Mg₂PtAg₃O₆, thin (010)-oriented layer, ~14 Å thick ({11-20} of the parent hexagonal lattice), outermost Mg replaced by Ca by HISS => density of states within about 0.2 eV of the Fermi energy 0.336 states/eV per atom
ScPd₆Sn₂ (P6̄2m) by r2SCAN => density of states within about 0.2 eV of the Fermi energy 0.270 states/eV per atom
SrIr₂As₂ (I4/mmm), (1 0 0) face, film thickness 8.1 Å by r2SCAN => density of states within about 0.2 eV of the Fermi energy 0.302 states/eV per atom
Ta₂Co₃Cu₃ (Cm), (0 1 0) face, film thickness 5.4 Å by r2SCAN => density of states within about 0.2 eV of the Fermi energy 1.065 states/eV per atom